First-principles data

When the (110) surface of purple gold (Al2Au) is calculated with r2SCAN meta-GGA, the surface energy is 1.33 J/m2.

When the (520) surface of IrPSr (#198) is calculated with r2SCAN meta-GGA, the surface energy is 1.24 J/m2.

When the (113) surface of Pt5ScSi (#123) is calculated with r2SCAN meta-GGA, the surface energy is 1.99 J/m2.

When the (01-18) surface of BSe3Y4 (#166) is calculated with r2SCAN meta-GGA, the surface energy is 0.69 J/m2.